Q: What does DFT (r2SCAN) give for Ti6MoRh5 (space group Cmmm)?
A: The mean Bader basin volume V_Bader of Ti is 9.6 Å^3, the mean Bader basin volume V_Bader of Mo is 19.2 Å^3 and the mean Bader basin volume V_Bader of Rh is 20.2 Å^3.

Task: estimate the DFT (r2SCAN) result for LaNiIrAs2 (space group P4/nmm).
Answer: mean Bader basin volume V_Bader of La 20.6 Å^3, mean Bader basin volume V_Bader of Ni 14.0 Å^3, mean Bader basin volume V_Bader of Ir 20.5 Å^3 and mean Bader basin volume V_Bader of As 17.8 Å^3

Q: What does DFT (r2SCAN) give for Na6HCl5 (space group C2/m)?
A: The mean Bader basin volume V_Bader of Na is 9.4 Å^3, the mean Bader basin volume V_Bader of H is 23.2 Å^3 and the mean Bader basin volume V_Bader of Cl is 34.6 Å^3.

Q: What does DFT (r2SCAN) give for Hf5Ru4In (space group P4/mmm)?
A: The mean Bader basin volume V_Bader of Hf is 13.9 Å^3, the mean Bader basin volume V_Bader of Ru is 20.9 Å^3 and the mean Bader basin volume V_Bader of In is 26.1 Å^3.